{"compound": "LaSb₃O₉", "space_group": "Cmcm, No. 63", "method": "QSGW", "least direct gap by QSGW [eV]": 5.76}
{"compound": "In₂GeTe", "space_group": "I4̄2d, No. 122", "method": "QSGW", "least direct gap by QSGW [eV]": 0.61}